{"compound": "SiO2(101) (α-cristobalite, 4.9 single silanols/nm²)", "system": "reaction O-AlMe(OiPr)* + H2O → O-AlMe(OH)* + iPrOH (co-reactant's ligand exchange; following O-H* + AlMe2(OiPr) → O-AlMe(OiPr)* + CH4; the grafted Al is bonded to one O and one OH of the surface), cell area 1.63 nm²", "method": "r2SCAN+rVV10", "highest occupied level of the slab relative to the vacuum level after the reaction and removal of any gaseous product [eV]": -7.33, "energy of the slab's lowest unoccupied state relative to the vacuum level after reaction and removal of any gas-phase product [eV]": -1.82, "outward dipole of the supercell after the reaction and removal of any gaseous by-product, minus that of the pre-reaction surface [e Å]": -0.33}